Calculated properties

amorphous oxide of In and Zn in the atomic ratio 1:2, O atom (neighbours Zn at 1.88 Å (which has 4 O), Zn at 2.04 Å (4 O), In at 2.24 Å (6 O), In at 2.30 Å (5 O); 2.37 Å from the defect) at interstitial H (charge -1; as H on metal; nearest metals Zn at 1.6 Å, In at 1.8 Å, Zn at 2.4 Å, Zn at 2.9 Å and Zn at 3.1 Å)
functional: r2SCAN ΔSCF
remark: not checked against measurements; a learned potential made the glass; usually not the lowest form at this charge; without the cell's charged background, about 0.2 eV higher per unit of positive charge
ΔBE(O 1s) relative to the O mean in the defect-free film: -0.43 eV

an N vacancy near the interface of Si2N2O on Si(001), 0.2 Å into the Si from interface 1
functional: TASK
remark: one site in one model; the same calculation in HSE06 missed its lab check
0/-1 trap level above the silicon valence band edge: 0.51 eV

the aqueous cleavage of the Si-O bond of SiF3-OSiH3 (a cluster model of SiO2) by HF2⁻, 4 further explicit waters, etchant at 1 mol/L, associative path
functional: r2SCAN-D4/SMD//B3LYP-D4
remark: this method missed its lab check
overall free-energy barrier ΔG‡ (25 °C, largest climb from the reactants or any earlier minimum, even an off-pathway one): 29.4 kJ/mol
base-10 logarithm of the per-bond Eyring rate in s⁻¹ at 25 °C and an etchant concentration of 1 mol L⁻¹: 7.6

Pt(MeCp)Me3 adsorbed on bare Cu (100), coverage 0.99 per nm², intact
functional: rev-vdW-DF2
remark: the same calculation in r2SCAN+rVV10 missed its lab check; partly dissociated, with a bond stretched by over 18%
adsorbate binding energy E<sub>b</sub> (more negative = stronger binding): -1.04 eV

Sc(Me-amd)3 adsorbed on Sc/Si-terminated ScSi(010) (axes c < a < b), Me-amd: N,N'-dimethylacetamidinate
functional: rev-vdW-DF2
remark: this method missed its lab check
adsorption energy ΔE<sub>ads</sub> (exothermic negative): -4.05 eV
reaction energy to form it from solid scandium and gaseous CH<sub>4</sub>, NH<sub>3</sub> and H<sub>2</sub>: 5.89 eV

fluorinated In<sub>2</sub>O<sub>3</sub>(111) surface of the bixbyite phase at a F coverage of 3.4 nm⁻², reaction In* + 3 F* + 2 NMe3(g) → In vacancy + InF3(NMe3)2(g) at a top In atom (originally bonded to 3 O and 3 F), 1.78 nm² cell
functional: HSE06-D3(BJ)//r2SCAN+rVV10
remark: not checked against measurements
energy change of the overall reaction per etched atom: 3.25 eV

AlN(0001) with 75% F coverage relative to the top-layer Al sites, F atom (bonded to W, and to Al of the surface; one of 2 alike) of intact adsorbed WF6, coverage 1.00 per nm²
functional: PBEsol ΔSCF on r2SCAN+rVV10 geometries
remark: its lab check passed, but had no case like this; the slab has an unscreened polarization field; the slab's own field lowers the top's lines by roughly 0.55 eV against the substrate's; a bond of the surface opens
E<sub>B</sub>(F 1s) (adsorbate-free surface E<sub>vac</sub> = 0, calibrated to one experimental line): 693.21 eV

PtSSe (S-Pt-Se from the bottom) on PtS<sub>2</sub> bilayer as its top layer slides from the AbC AbC into the AbC BcA stacking, sites lettered from the bottom, anions in capitals, strained to a common lattice
functional: optB86b-vdW
remark: not checked against measurements; sensitive to the choice of valence shells
E<sub>b</sub> in AbC AbC stacking: 26.91 meV Å⁻²
sliding barrier out of AbC AbC stacking: 67.92 meV per unit cell
ΔE<sub>b</sub>/A for sliding out of AbC AbC stacking: 6.113 meV Å⁻²
ΔE<sub>slide</sub> out of AbC BcA stacking: 6.48 meV per unit cell
ideal interlayer shear strength for sliding from AbC AbC stacking: 1397 MPa

4H-SiC (P6<sub>3</sub>mc), Al–F defect pair (Al<sub>Si</sub>–F<sub>C</sub>), 4H polytype, charge +1, spin 1/2, on the hexagonal site of Si and the quasi-cubic site of C, about Cs symmetry, nucleus: C with 4 Si at 1.83 to 1.90 Å, 1.83 Å from the atom with the most spin, mean of 2 alike
functional: DD-PBE0 on HSE06 geometries
remark: this charge is never the stable one
¹³C isotropic hyperfine parameter a<sub>iso</sub>: 6.19 MHz
dipolar part of the ¹³C hyperfine interaction, (A∥ − A<sub>iso</sub>)/2: 2.56 MHz
Voronoi spin population of the atom: 0.028 electrons

TiC (Fm-3m), substitutional Ca on the Ti site, rich limits set by the pure elements or spontaneous vacancies, ignoring other compounds
functional: PBEsol on r2SCAN geometries
remark: not checked against measurements
heat of solution of bulk calcium at the Ti-rich limit: 4.45 eV
heat of solution of bulk calcium at the C-rich limit: 3.78 eV

alpha-Al<sub>2</sub>O<sub>3</sub>, Y–vacancy defect pair (Y<sub>Al</sub>–V<sub>O</sub>), net spin 1 μB at charge +1 and 0 μB at charge 0
functional: DFT-r2SCAN
total mass-weighted distortion ΔQ (+1/0): 1.60 amu^½ Å
largest atomic displacement between the +1 and 0 charge states: 0.17 angstrom

Co (P6<sub>3</sub>/mmc), (0001) cleavage with O occupying interstitial sites on the fracture plane, 4.78 O per nm² or 1 per 4 primitive cells of the plane, neutral cell, cut between atomic planes 1.98 Å apart
functional: r2SCAN on rescaled PBEsol geometries
remark: not checked against measurements
change in rigid work of separation per O atom relative to the pure crystal: -2.22 eV
maximum traction under rigid separation (estimated at the PBEsol peak-traction opening): 24.0 GPa
relative change in cohesive strength vs. the pure crystal (estimated at the separation where the PBEsol traction peaks): -30.9 %

zinc blende AlN with Ga on 12.5% of the cation sites and Y on 12.5% of the cation sites, stress-free, one quasi-random Al36Ga6Y6N48 cell
functional: r2SCAN+rVV10
effective coordination number of nitrogen: 3.7
average bond distance of N to its bonded neighbors: 1.923 angstrom

RhSi (Pnma), Na migration by the interstitial mechanism, axes b < a < c
functional: DFT-r2SCAN
QTAIM charge of Na in the ground-state configuration: 0.75 e
local magnetic moment on Na in the most stable configuration: 0 μB
defect relaxation volume in the ground state: 19.7 Å^3
d<sub>min</sub>(Na-Si) in the lowest-energy configuration: 2.39 angstrom
d<sub>min</sub>(Na-Rh) in the lowest-energy configuration: 2.40 angstrom

wurtzite BeO (P63mc), interstitial In, in the lowest form on its migration path
functional: DFT-PBEsol
remark: a rival form or path lies close; not checked against measurements
lowest of the three principal elastic dipole components, charge +1, Fermi level pinned to the VBM (positive = lattice dilation): 28.4 eV
middle of the three eigenvalues of the elastic dipole P, charge state q = +1, Fermi level pinned at the VBM, P > 0 for expansion: 32.0 eV
largest principal elastic dipole component, q = +1, Fermi level referenced to and set at the VBM (positive sign for lattice dilation): 46.5 eV

reaction Rh(EtCp)(cod)* + H* → Rh(cod)* + EtCpH* on Rh(211), EtCpH: 1-ethylcyclopentadiene, cod: 1,5-cyclooctadiene
functional: harmonic transition-state theory on optB88-vdW//rev-vdW-DF2
remark: the same calculation in rev-vdW-DF2 missed its lab check on barriers; the saddle is only one stage's, and another may be higher; a lower path, on which other bonds change too, may exist; the barrier may be far too high, as the path may not begin at the reactant's lowest pose; DFT didn't follow the whole path
log₁₀(k_−1/s⁻¹), reverse step, per site with θ = 1 for each reacting adsorbate, T = 300 °C: -9.1

amorphous oxide of Ga and Zn in the atomic ratio 1:5, Zn atom (neighbours O at 1.93, 1.93 and 2.00 Å; nearest metal Ga at 2.83 Å; 2.03 Å from the defect) at an O vacancy (charge +1; the missing O was bonded to 1 Ga and 3 Zn; nearest metals Ga at 1.7 Å, Zn at 2.0 Å, Zn at 2.6 Å, Zn at 2.8 Å and Ga at 3.2 Å)
functional: HSE06 on r2SCAN geometries
remark: not checked against measurements; a learned potential made the glass; the isotropic part lacks core polarization; this form is never the stable one in HSE06
isotropic part of the ⁶⁷Zn hyperfine interaction: 108 MHz
zinc-67 principal hyperfine parameter A of smallest magnitude: 98.0 MHz
principal ⁶⁷Zn hyperfine coupling constant of intermediate magnitude: 101 MHz
largest-magnitude principal component of the zinc-67 hyperfine interaction: 124 MHz

H<sub>2</sub> adsorbed on ethylbenzene-precovered Ru(10-15) (2.4 PhEt/nm²), 1.69 nm² cell, PhEt: ethylbenzene
functional: optB88-vdW//rev-vdW-DF2
remark: the same calculation in rev-vdW-DF2 missed its lab check on clean surfaces; an adsorbed state may be short-lived; it may split as it lands; the clean surface's cell may differ in width; it binds differently on the clean surface
adsorption energy difference from the bare surface (positive if weaker): 0.44 eV

amorphous oxide of Ga and Zn in the atomic ratio 2:1, O atom (bonded to 3 Ga; 3.14 Å from the defect) at interstitial H (charge -1; as a hydroxyl; nearest metals Ga at 2.3 Å, Zn at 2.4 Å, Ga at 2.5 Å, Ga at 2.5 Å and Zn at 2.7 Å)
functional: HSE06 on r2SCAN geometries
remark: such values missed their lab check; a learned potential made the glass; metals trap two of the electrons; includes a lasting rearrangement of the glass
¹⁷O C_Q: 5.63 MHz

a-Al<sub>3</sub>O<sub>3</sub>N, reaction Al-N + NH3 → Al-NH2 + H-N of one molecule with one Al-N bond, at one 2.04 Å bond picked for a low transition state, with the attacked Al bonded to 1 O and 3 N, and the leaving N to 4 Al at angles of 107°, 110° and 112° to the bond
functional: r2SCAN+rVV10
remark: barely checked against measurements; a learned potential made the glass; other bonds change too; probably about 0.2 eV too low, to judge by coupled cluster on molecules; the search is unsure in glasses with a metal; includes the molecule's move from another atom, where it may react more easily; next to no barrier is left with zero-point energy
barrier to reaction from the molecule's energetically most favourable state beside the bond: 0.05 eV

the second transition state in the aqueous cleavage of the Si-N bond of Si(OH)3-NH2 (a cluster model of silicon nitride) by HF2⁻, 1 further explicit water, etchant at 1 mol/L, associative path; at this point: 2 H transfers
functional: B3LYP-D4/C-PCM
Si(central)–N(leaving) bond length: 1.802 angstrom
imaginary frequency (absolute value): 897 cm-1

clean Mo(110), band of the rock of CH3 bonded to Pt (the higher in wavenumber of 2 such; one mode per cell) at the reacting site after the step Pt(MeCp)Me3 → Pt(MeCp)Me2* + Me*, 1.1 nm² cell
functional: DFT-PBEsol
remark: not checked against measurements; other bonds also changed, which the equation doesn't show; the product may have lower forms
IR intensity per cell with the field normal to the surface: 0.1 km/mol

N on O's site with added H near the interface of amorphous HfO2 on amorphous InGa3Zn2O8, 2.3 Å into the amorphous InGa3Zn2O8 from interface 1
functional: DFT-r2SCAN
remark: one site in one model; shallow levels aren't counted; the passivant doesn't stay bonded at the defect; includes a wider rearrangement of the stack; a more oxidized form may be more stable; its depth differs with its charge
equilibrium charge state for E<sub>F</sub> = E<sub>VBM</sub> of a-InGa<sub>3</sub>Zn<sub>2</sub>O<sub>8</sub>: 6 e
stable charge state with the Fermi level at the conduction band minimum of a-InGa<sub>3</sub>Zn<sub>2</sub>O<sub>8</sub>: 0.00 e

Ir(111), with a quarter layer of O in fcc hollows (2×2), C atom (bonded to 2 H, N and C; one of 2 alike) of intact adsorbed HNEt2, coverage 0.98 per nm²
functional: RPBE ΔSCF on r2SCAN+rVV10 geometries
remark: its lab check passed, but had no case like this
C 1s core-level binding energy (CLBE, Fermi-level reference, aligned to one measured peak): 285.11 eV

amorphous In-Ga-Zn oxide (In:Ga:Zn = 1:3:6), O atom (bonded to 1 Ga and 3 Zn; 3.34 Å from the defect) at an O vacancy (charge +2; the missing O was bonded to 2 Ga and 2 Zn; nearest metals Zn at 2.1 Å, Ga at 2.5 Å, Zn at 2.5 Å, Ga at 3.3 Å and Ga at 3.3 Å)
functional: LAK on r2SCAN geometries
remark: such values missed their lab check; a learned potential made the glass; includes a lasting rearrangement of the glass
¹⁷O C_Q: -1.92 MHz

dimer-reconstructed Si(100)-(2×1) surface with each dimer atom capped by one Cl, etch step (*O)2(*SiCl)SiCl + Cl(g) → (*O)2SiCl2 + *SiCl• (Cl• breaking the Si-Si dimer bond; O inserted in two of its back bonds), 1.18 nm² cell
functional: transition-state theory on HSE06-D3(BJ)//r2SCAN+rVV10 with a ωB97M-V cluster correction
remark: r2SCAN+rVV10 missed its lab check on barriers; a lower path may exist; its electronic state is in doubt; semilocal DFT tends to lower or remove radicals' barriers; without the halogen atom's spin-orbit coupling
log10 of the reaction rate per free site (s⁻¹) from the gas at 1 Torr and 25 °C: -3.1
log10 of the reaction rate per free site (s⁻¹) from the gas at 1 Torr and 250 °C: 0.1
log10 of the reaction rate per free site (s⁻¹) from the gas at 1 Torr and 600 °C: 1.9

oxygen vacancy (V_O) close to the interface between amorphous Al<sub>2</sub>O<sub>3</sub> and amorphous InGa<sub>3</sub>Zn<sub>2</sub>O<sub>8</sub>, 2.3 Å into the amorphous InGa3Zn2O8 from interface 2, total charge 0, reaction: the O vacancy + H2 → 2 H on its cations
functional: DFT-HSE06
remark: one path at one site in one model; only one step of a longer route, starting from an intermediate; not checked against measurements
initial-state energy relative to the isolated neutral site and gas-phase H<sub>2</sub>: 0.97 eV
TS energy referenced to the separated reactants, neutral site and gas-phase H<sub>2</sub>: 1.50 eV

amorphous In-Ga-Zn oxide (In:Ga:Zn = 1:2:1), O atom (bonded to 1 In, 1 Ga and 1 Zn; 2.28 Å from the defect) at an O vacancy with one H 3.9 Å away (charge -1; as H on metal; the missing O was bonded to 2 Ga and 1 Zn; the metals nearest to the vacant site are Ga at 1.3 Å, Ga at 2.1 Å, In at 2.1 Å, Ga at 3.3 Å and Ga at 3.4 Å)
functional: LAK on r2SCAN geometries
remark: such values missed their lab check; a learned potential made the glass; metals trap two of the electrons, and in HSE06 such forms are almost never as stable as charge +1
¹⁷O C_Q: 5.99 MHz

interstitial H near the Si(111)/Si<sub>3</sub>N<sub>4</sub> interface, 0.9 Å into the amorphous Si3N4 from interface 1, bonded to 1 N at charge +1, bonded to 1 N at charge -1
functional: DFT-HSE06
remark: one site in one model; one charge is only metastable; the H stays a proton, with its electrons on the stack's own atoms; this method missed its lab check
Fermi level above the amorphous Si<sub>3</sub>N<sub>4</sub> VBM at which charge states +1 and -1 have equal formation energy: 2.94 eV
trap level (+1/-1) below E<sub>C</sub> of a-Si<sub>3</sub>N<sub>4</sub>: 1.50 eV

amorphous oxide of In and Zn in the atomic ratio 1:5, O atom (bonded to 1 In and 3 Zn; 3.14 Å from the defect) at an O vacancy holding two H (charge 0; as two H on metals; the missing O was bonded to 2 In and 2 Zn; nearest metals Zn at 2.1 Å, Zn at 2.1 Å, In at 2.2 Å, In at 2.8 Å and Zn at 3.2 Å)
functional: DFT-r2SCAN
remark: such values missed their lab check; a learned potential made the glass
¹⁷O C_Q: -1.58 MHz
electric field gradient asymmetry parameter: 0.54

aqueous [Pb(C6H4O2)(OH)]⁻, distorted trigonal pyramidal, singlet, ligand bound by 2 phenolic O; ligand, in any protonation state: catecholate
functional: B3LYP-D4/C-PCM with no outer waters
Pb–O bond length to the phenolic donor: 2.306 angstrom
Pb–OH distance: 2.273 angstrom

bare GaN(10-10), ordered monolayer of the carboxylic acid C3H6O2 (R-COOH → RCOO* + H*, R = ethyl, H* on a surface anion)
functional: rev-vdW-DF2
remark: not checked against measurements; a small difference, which magnifies errors
reaction energy per additional molecule as coverage goes from 2.43 to 3.04 nm⁻² (negative if favourable): -3.5 eV
reaction energy per additional molecule as coverage goes from 3.04 to 4.06 nm⁻² (negative if favourable): -2.3 eV